Computed values

With DFT (r2SCAN), we obtain for the CaPtSi(502) surface [P2_13, No. 198] a specific surface energy of 1.28 J/m².